[r2SCAN] CaB2O4 (I-4, tetragonal): D_calc = 3.16 g cm⁻³, energy above the convex hull of competing phases = 99 meV/atom, energy of cohesion = 6.49 eV per atom [experiment: CaB2O4 (calciborite, Pccn): density 2.88 g/cm³ (measured specific gravity)]
[r2SCAN] LiPrTiO4 (P4/nmm): partial charge on oxygen from Bader analysis = -1.34 e
[DD-RSH-CAM with spin-orbit coupling] MgAgN (Fddd, orthorhombic): calculated minimum direct energy gap less the fundamental gap with the dielectric-dependent range-separated hybrid DD-RSH-CAM = 0.00 eV
[r2SCAN] tetragonal PbTiO3 (P4mm): bulk elastic modulus = 73 GPa [experiment: bulk modulus 88 GPa (tetragonal perovskite, single crystal, Brillouin light scattering)]